Formula, Case, Theory, Remark, Adsorption energy (negative if bound) [eV]
trisilylamine adsorbed on bare α-Al2O3(0001), "coverage 0.73 per nm², intact", HSE06-D3//r2SCAN+rVV10, "not checked against measurements; at best metastable, as a reacted form is lower in r2SCAN+rVV10", -2.33